Calculated properties

r2SCAN meta-GGA gives Cu$_{2}$ZnSiSe$_{2}$S$_{2}$ [Pc, no. 7] a crystal density of 4.71 g/cm³, an E$_{hull}$ (compound itself excluded from the hull) of -1 meV atom⁻¹ and a cohesive energy of 3.70 eV atom⁻¹.